Simulation summary

Q: What does r2SCAN meta-GGA give for a (01$\bar{1}$5)-oriented surface of Y$_{2}$Zr$_{2}$N$_{3}$ in R$\bar{3}$m, no. 166?
A: The work function φ is 2.75 eV.

Q: What does r2SCAN meta-GGA give for a (1 1 0)-oriented surface of VMnGa$_{5}$ in Cmmm, no. 65?
A: The work function φ is 4.40 eV.

Task: estimate the r2SCAN meta-GGA result for a (10$\bar{1}$4)-oriented surface of Sc$_{3}$Fe$_{7}$B$_{2}$ in R$\bar{3}$m, no. 166.
Answer: work function φ 3.63 eV

Task: estimate the r2SCAN meta-GGA result for a (1 3 1)-oriented surface of Mn$_{5}$B$_{6}$ in Cmmm, no. 65.
Answer: work function φ 4.82 eV

Task: estimate the r2SCAN meta-GGA result for a (2 2 1)-oriented surface of OsGa in Pm$\bar{3}$m, no. 221.
Answer: work function φ 4.97 eV

Q: What does r2SCAN+rVV10 give for a (1 1 1)-oriented surface of Th$_{2}$Hg in I4/mcm, no. 140?
A: The work function φ is 3.41 eV.

Q: What does r2SCAN meta-GGA give for a (3 1 $\bar{1}$)-oriented surface of Hf$_{2}$Zr$_{2}$C$_{3}$ in C2/m, no. 12?
A: The work function φ is 3.43 eV.

Task: estimate the r2SCAN+rVV10 result for the (011) surface of Hf2ZnN in Cmcm.
Answer: work function φ 3.85 eV

Q: What does r2SCAN meta-GGA give for a (2 3 0)-oriented surface of NbOsB in Pbam, no. 55?
A: The work function φ is 4.19 eV.

Task: estimate the r2SCAN meta-GGA result for a (1 0 0)-oriented surface of SrPtIn in Pnma, no. 62.
Answer: work function φ 2.45 eV

Task: estimate the r2SCAN meta-GGA result for a (1 1 1)-oriented surface of Ta$_{3}$Al in Pm$\bar{3}$n, no. 223.
Answer: work function φ 3.96 eV

Task: estimate the r2SCAN meta-GGA result for a (0 1 3)-oriented surface of FeCoSi in Pnma, no. 62.
Answer: work function φ 4.80 eV

Q: What does r2SCAN meta-GGA give for a (2 1 0)-oriented surface of MnFeGa in Pnma, no. 62?
A: The work function φ is 4.52 eV.

Task: estimate the r2SCAN meta-GGA result for a (0 1 0)-oriented surface of Hf$_{3}$SiC in Cmcm, no. 63.
Answer: work function φ 4.82 eV

Q: What does r2SCAN meta-GGA give for a (0 1 0)-oriented surface of SrAg$_{4}$Cd in Cmmm, no. 65?
A: The work function φ is 2.99 eV.

Q: What does r2SCAN meta-GGA give for a (1 1 0)-oriented surface of Cr3Si-type Mo$_{3}$Os?
A: The work function φ is 4.36 eV.